- Cr3Se8 [R-3]: r2SCAN N(E) within ~0.4 eV of E_F 0.106 states/eV per atom, spin polarization ratio near the Fermi energy -36.88 %, maximum site-projected spin moment 2.984 μ_B
- TaCrB4 [P6/mmm]: HSE06 net magnetization 0.43 μB per atom
- hexagonal Ni3In, Sn_In defect, 1-in-6 replacement: PBEsol N(E) within ~0.4 eV of E_F 1.173 states/eV per atom, M_tot per cell 1.895 μ_B, maximum site-projected spin moment 0.126 μ_B
- K2Sn4Se5S3 [P1]: PBEsol atomic volume 30.8 Å³ per atom